{"formula": "AuSn₂", "sg": "Fm3̄m", "xc": "LDA", "mean nearest-neighbour distance [Å]": 2.870, "a [Å]": 6.627, "average of the 4 shortest interatomic distances from the Sn site [Å]": 2.870}
{"formula": "face-centered cubic erbium metal", "case": "+1.6% strain along [001], no Poisson relaxation", "xc": "PBEsol", "mean nearest-neighbour distance [Å]": 3.500, "shortest Er–neighbor distance in the first coordination shell [Å]": 3.500, "longest Er–neighbour distance in the first coordination sphere [Å]": 3.528}
{"formula": "GaAl5P6", "sg": "Cm", "case": "+3% biaxial strain in the (100) plane, other dimensions held", "xc": "PBEsol", "mean nearest-neighbour distance [Å]": 2.413, "shortest Al–neighbor distance in the first coordination shell [Å]": 2.413, "longest Al–neighbour distance in the first coordination sphere [Å]": 2.418}
{"formula": "Sr₃AlAs₃", "sg": "Cmce", "case": "-4.5% strain along [100], no Poisson relaxation", "xc": "r2SCAN", "mean nearest-neighbour distance [Å]": 2.711, "shortest Sr–neighbor distance in the first coordination shell [Å]": 3.042, "longest Sr–neighbour distance in the first coordination sphere [Å]": 3.634}